DFT results

Ba₃Sb₂O₈ in R3̄m by DD-RSH-CAM with spin-orbit coupling => theoretical excess of the least direct gap over the band gap by DD-RSH-CAM 0.00 eV
Ti₆VO₁₂(0001) surface in R3̄ by DFT-r2SCAN => work function 4.0 eV
L12 lanthanum tristannide(111) surface by DFT-r2SCAN => work function 3.6 eV
YRhO3 in Pnma by DFT-PBEsol => volume 11 Å³/atom
Ca₂Hf₃O₈ in C2/m by G0W0@r2SCAN => theoretical excess of the least direct gap over the band gap by G0W0, before the exciton 0.15 eV
Hg₇Cd₈TaTe₈Se₈ in P1 by r2SCAN+rVV10 => formation energy -0.3 eV/atom
HfPtZn(130) surface in Cmcm by DFT-PBEsol => surface energy 1.8 J/m2
MgTa₂Ru₃ in P4/mmm by DFT-r2SCAN => magnetic moment 0.0 μB/atom
ThNb₂N₄ in Cmcm by DFT-r2SCAN => formation energy -1.4 eV/atom
Sc₃SiN₂(101̄2) surface in P6₃/mmc by DFT-PBEsol => work function 3.1 eV
monoclinic sodium antimony disulfide in C2/c by DFT-r2SCAN => bulk modulus 26 GPa
Sr2GeO4 in I4/mmm, no spin by DFT-r2SCAN => density 5.70 g/cm³, cohesive energy 5.36 eV/atom
monoclinic indium tantalate by G0W0@r2SCAN => theoretical excess of the least direct gap over the band gap by G0W0, before the exciton 0.21 eV
YBiRu₂O₇ in Imma by DFT-r2SCAN => largest atomic moment 1.11 μB, magnetisation 0.00 T, lead of parallel spins over the best other order -81 meV per magnetic atom
magnesium germanium phosphide(001) surface in I4̄2d by DFT-r2SCAN => surface energy 1.0 J/m2
Pd₇B₃ in P6₃mc by DFT-r2SCAN => shear modulus 56 GPa, Young's modulus 153 GPa